Calculated properties

With optB86b-vdW, we obtain for a (100)-oriented TiAg surface (space group P4/nmm) (8.5 Å thick layer) (remark: doubtful: it includes the strain energy of another functional's geometry) a surface energy per unit area of 1.90 J m-2.
With revTPSS, we obtain for a (111)-oriented vacancy-ordered double perovskite Cs2SnCl6 surface (12.4 Å thick layer) (remark: doubtful: it includes the strain energy of another functional's geometry) a surface energy per unit area of 0.04 J m-2.